Calculations on Fr₃BiF₈ (francium bismuth fluoride) in P6₃mc, No. 186 with r²SCAN yield an occupation n_6s per Bi atom of 1.0, an occupied Bi 6s band centre relative to the VBM of -9.66 eV, an occupation n_6p per Bi atom of 0.8, an occupied Bi 6p band centre relative to the VBM of -5.11 eV, an occupation n_2p per F atom of 5.6 and an occupied F 2p band centre relative to the VBM of -2.85 eV.
Calculations on CuSr₂O₂Cl in R-3m, No. 166 with r2SCAN shifted to the HSE06 gap yield an ordinary index no at 589 nm (E ⊥ c) of 1.88 and a c-axis refractive index at 589 nm of 1.80.
Calculations on Na₆OBr₄ in R-3c, No. 167 with r²SCAN yield a dNN(Na–O) of 2.26 angstrom and a dNN(Na–Br) of 2.87 angstrom.
Calculations on Y₂Ir₂Zn intermetallic in Immm, No. 71 with r²SCAN yield an elastic shear modulus of 43.5 GPa, a modulus of elasticity in tension of 117 GPa, a Poisson's ratio of 0.35, a mass per unit volume of 10.5 g/cm3, a bulk modulus −V(∂P/∂V) of 128 GPa and a universal anisotropy index A^U of 0.65.
Calculations on CaMgCu intermetallic in P-62m, No. 189 with r²SCAN yield a density of states at the Fermi level of 0.53 per eV per atom.
Calculations on Na₆NiO₄ (sodium nickel oxide) in Cc, No. 9 with r2SCAN+U yield a dNN(Ni–O) of 1.97 angstrom and a dNN(Na–O) of 2.28 angstrom.
Calculations on Zr₂PdZn₃ intermetallic in Fmmm, No. 69 with r²SCAN yield a formation energy from the elements of -0.44 eV/atom.
With r2SCAN+U, we obtain for LiSrPuCl₆ (lithium strontium plutonium chloride) in P-31c, No. 163 an absolute local spin moment on Pu including SOC of 4.56 Bohr magnetons and a net spin magnetisation including spin-orbit coupling of 4.86 μB per formula unit.
With r2SCAN shifted to the HSE06 gap + spin-orbit coupling, we obtain for Rb₂AuNpO₆ (rubidium gold neptunium oxide) in I4/mmm, No. 139 a calculated blueshift of the absorption onset from the bandgap of 0.00 eV, a direct absorption onset at α = 10 μm⁻¹ of 3.03 eV, a direct absorption coefficient at 589 nm of 3.6 per μm and an ideal solar cell efficiency η (thickness L = 0.5 μm, direct absorption) of 20.5 %.
With r2SCAN+U, we obtain for NiOsF₆ (nickel osmium fluoride) in R-3, No. 148 a V/N of 12.3 Å³/atom.
Calculations on CrHgSeO₆ in C2, No. 5 with r2SCAN shifted to the HSE06 gap yield a calculated blueshift of the absorption onset from the bandgap of 0.00 eV, a direct absorption onset at α = 10 μm⁻¹ of 2.49 eV, a direct absorption coefficient at 589 nm of 0.00 per μm and an ideal solar cell efficiency η (thickness L = 0.5 μm, direct absorption) of 14.2 %.
Calculations on Cs2Cu2USe4 in C2/m with r2SCAN+rVV10 yield a net spin moment of 0.00 μ_B/atom.